Computed values

scalar-relativistic r2SCAN predicts that an isolated pair of neutral Ti and Pb atoms (lowest electronic state found, spin-unrestricted) has a number of spin-up minus spin-down electrons with the atoms 0.3 Å apart of 0.00, a number of spin-up minus spin-down electrons with the atoms 0.35 Å apart of 0.00, a number of spin-up minus spin-down electrons with the atoms 0.4 Å apart of 0.00, a number of spin-up minus spin-down electrons with the atoms 0.45 Å apart of 0.00, a number of spin-up minus spin-down electrons with the atoms 0.5 Å apart of 0.00 and a number of spin-up minus spin-down electrons with the atoms 0.6 Å apart of 2. scalar-relativistic Hartree-Fock gives an isolated pair of neutral Li and Mg atoms (lowest electronic state found, spin-unrestricted) (remark: unlike r2SCAN's) a number of spin-up minus spin-down electrons with the atoms 0.4 Å apart of 3. scalar-relativistic CCSD(T) predicts that the barium–mercury neutral-atom pair in isolation (lowest electronic state found, spin-unrestricted) (remark: less sure, as one determinant describes the pair poorly; unlike r2SCAN's) has a number of spin-up minus spin-down electrons with the atoms 0.8 Å apart of 4. scalar-relativistic Hartree-Fock predicts that the magnesium–technetium neutral-atom pair in isolation (lowest electronic state found, spin-unrestricted) (remark: unlike r2SCAN's) has a number of spin-up minus spin-down electrons with the atoms 0.2 Å apart of 3, a number of spin-up minus spin-down electrons with the atoms 0.6 Å apart of 3, a number of spin-up minus spin-down electrons with the atoms 0.9 Å apart of 3, a number of spin-up minus spin-down electrons with the atoms 2 Å apart of 5 and a number of spin-up minus spin-down electrons with the atoms 2.2 Å apart of 5. scalar-relativistic Hartree-Fock predicts that the phosphorus–lead neutral-atom pair in isolation (lowest electronic state found, spin-unrestricted) (remark: unlike r2SCAN's) has a number of spin-up minus spin-down electrons with the atoms 0.3 Å apart of 1 and a number of spin-up minus spin-down electrons with the atoms 0.35 Å apart of 1. scalar-relativistic Hartree-Fock predicts that the tin–osmium neutral-atom pair in isolation (lowest electronic state found, spin-unrestricted) (remark: unlike r2SCAN's) has a number of spin-up minus spin-down electrons with the atoms 1.5 Å apart of 2. scalar-relativistic r2SCAN predicts that the silver–lead neutral-atom pair in isolation (lowest electronic state found, spin-unrestricted) has a number of spin-up minus spin-down electrons with the atoms 1.6 Å apart of 3, a number of spin-up minus spin-down electrons with the atoms 1.8 Å apart of 1, a number of spin-up minus spin-down electrons with the atoms 2 Å apart of 1, a number of spin-up minus spin-down electrons with the atoms 2.2 Å apart of 1 and a number of spin-up minus spin-down electrons with the atoms 2.4 Å apart of 1. scalar-relativistic LDA gives the hydrogen–tin neutral-atom pair in isolation (lowest electronic state found, spin-unrestricted) (remark: unlike r2SCAN's) a number of spin-up minus spin-down electrons with the atoms 0.8 Å apart of 1. scalar-relativistic r2SCAN gives the lithium–osmium neutral-atom pair in isolation (lowest electronic state found, spin-unrestricted) a number of spin-up minus spin-down electrons with the atoms 1.5 Å apart of 3, a number of spin-up minus spin-down electrons with the atoms 1.6 Å apart of 3, a number of spin-up minus spin-down electrons with the atoms 1.8 Å apart of 3 and a number of spin-up minus spin-down electrons with the atoms 2 Å apart of 3. scalar-relativistic LDA gives the zirconium–indium neutral-atom pair in isolation (lowest electronic state found, spin-unrestricted) (remark: unlike r2SCAN's) a number of spin-up minus spin-down electrons with the atoms 2.2 Å apart of 1. scalar-relativistic CCSD(T) gives an isolated pair of neutral Pd and Os atoms (lowest electronic state found, spin-unrestricted) (remark: unlike r2SCAN's) a number of spin-up minus spin-down electrons with the atoms 1.2 Å apart of 0.00, a number of spin-up minus spin-down electrons with the atoms 1.4 Å apart of 0.00 and a number of spin-up minus spin-down electrons with the atoms 1.6 Å apart of 2. scalar-relativistic r2SCAN predicts that the gallium–silver neutral-atom pair in isolation (lowest electronic state found, spin-unrestricted) has a number of spin-up minus spin-down electrons with the atoms 0.3 Å apart of 2, a number of spin-up minus spin-down electrons with the atoms 0.35 Å apart of 0.00, a number of spin-up minus spin-down electrons with the atoms 0.4 Å apart of 0.00, a number of spin-up minus spin-down electrons with the atoms 0.45 Å apart of 0.00, a number of spin-up minus spin-down electrons with the atoms 0.5 Å apart of 2 and a number of spin-up minus spin-down electrons with the atoms 0.6 Å apart of 2. scalar-relativistic r2SCAN predicts that an isolated pair of neutral As and Sr atoms (lowest electronic state found, spin-unrestricted) has a number of spin-up minus spin-down electrons with the atoms 0.3 Å apart of 1, a number of spin-up minus spin-down electrons with the atoms 0.35 Å apart of 1, a number of spin-up minus spin-down electrons with the atoms 0.45 Å apart of 1, a number of spin-up minus spin-down electrons with the atoms 0.5 Å apart of 1, a number of spin-up minus spin-down electrons with the atoms 0.6 Å apart of 3 and a number of spin-up minus spin-down electrons with the atoms 0.7 Å apart of 1. scalar-relativistic Hartree-Fock predicts that the indium–thallium neutral-atom pair in isolation (lowest electronic state found, spin-unrestricted) (remark: unlike r2SCAN's) has a number of spin-up minus spin-down electrons with the atoms 0.4 Å apart of 0.00 and a number of spin-up minus spin-down electrons with the atoms 0.6 Å apart of 4. scalar-relativistic r2SCAN gives the helium–palladium neutral-atom pair in isolation (lowest electronic state found, spin-unrestricted) a number of spin-up minus spin-down electrons with the atoms 0.07 Å apart of 0.00, a number of spin-up minus spin-down electrons with the atoms 0.1 Å apart of 0.00, a number of spin-up minus spin-down electrons with the atoms 0.125 Å apart of 0.00, a number of spin-up minus spin-down electrons with the atoms 0.15 Å apart of 0.00, a number of spin-up minus spin-down electrons with the atoms 0.2 Å apart of 0.00 and a number of spin-up minus spin-down electrons with the atoms 0.25 Å apart of 0.00. scalar-relativistic MP2 gives the sodium–scandium neutral-atom pair in isolation (lowest electronic state found, spin-unrestricted) (remark: unlike r2SCAN's) a number of spin-up minus spin-down electrons with the atoms 0.125 Å apart of 0.00, a number of spin-up minus spin-down electrons with the atoms 0.2 Å apart of 2, a number of spin-up minus spin-down electrons with the atoms 1 Å apart of 2, a number of spin-up minus spin-down electrons with the atoms 1.1 Å apart of 2, a number of spin-up minus spin-down electrons with the atoms 1.2 Å apart of 2 and a number of spin-up minus spin-down electrons with the atoms 2.6 Å apart of 0.00. scalar-relativistic r2SCAN gives an isolated pair of neutral Mg and Se atoms (lowest electronic state found, spin-unrestricted) a number of spin-up minus spin-down electrons with the atoms 1.8 Å apart of 0.00, a number of spin-up minus spin-down electrons with the atoms 2 Å apart of 0.00 and a number of spin-up minus spin-down electrons with the atoms 2.2 Å apart of 0.00. scalar-relativistic r2SCAN gives an isolated pair of neutral Ni and Bi atoms (lowest electronic state found, spin-unrestricted) a number of spin-up minus spin-down electrons with the atoms 0.4 Å apart of 3, a number of spin-up minus spin-down electrons with the atoms 0.45 Å apart of 1, a number of spin-up minus spin-down electrons with the atoms 0.5 Å apart of 1, a number of spin-up minus spin-down electrons with the atoms 0.6 Å apart of 1, a number of spin-up minus spin-down electrons with the atoms 0.7 Å apart of 1 and a number of spin-up minus spin-down electrons with the atoms 0.8 Å apart of 1. scalar-relativistic MP2 predicts that the indium–hafnium neutral-atom pair in isolation (lowest electronic state found, spin-unrestricted) (remark: unlike r2SCAN's) has a number of spin-up minus spin-down electrons with the atoms 2.4 Å apart of 1. scalar-relativistic Hartree-Fock gives an isolated pair of neutral Se and Os atoms (lowest electronic state found, spin-unrestricted) (remark: unlike r2SCAN's) a number of spin-up minus spin-down electrons with the atoms 1.6 Å apart of 2 and a number of spin-up minus spin-down electrons with the atoms 1.8 Å apart of 4. scalar-relativistic ωB97M-V gives the xenon–bismuth neutral-atom pair in isolation (lowest electronic state found, spin-unrestricted) (remark: unlike r2SCAN's) a number of spin-up minus spin-down electrons with the atoms 0.7 Å apart of 7, a number of spin-up minus spin-down electrons with the atoms 0.8 Å apart of 5, a number of spin-up minus spin-down electrons with the atoms 0.9 Å apart of 3 and a number of spin-up minus spin-down electrons with the atoms 2.8 Å apart of 1. scalar-relativistic LDA gives the carbon–scandium neutral-atom pair in isolation (lowest electronic state found, spin-unrestricted) (remark: unlike r2SCAN's) a number of spin-up minus spin-down electrons with the atoms 0.15 Å apart of 3 and a number of spin-up minus spin-down electrons with the atoms 0.25 Å apart of 3. scalar-relativistic MP2 predicts that the niobium–lutetium neutral-atom pair in isolation (lowest electronic state found, spin-unrestricted) (remark: less sure, as one determinant describes the pair poorly; unlike r2SCAN's) has a number of spin-up minus spin-down electrons with the atoms 2.2 Å apart of 6. scalar-relativistic r2SCAN predicts that the calcium–selenium neutral-atom pair in isolation (lowest electronic state found, spin-unrestricted) has a number of spin-up minus spin-down electrons with the atoms 1.2 Å apart of 2, a number of spin-up minus spin-down electrons with the atoms 1.3 Å apart of 0.00, a number of spin-up minus spin-down electrons with the atoms 1.4 Å apart of 2, a number of spin-up minus spin-down electrons with the atoms 1.5 Å apart of 2, a number of spin-up minus spin-down electrons with the atoms 1.6 Å apart of 0.00 and a number of spin-up minus spin-down electrons with the atoms 1.8 Å apart of 0.00.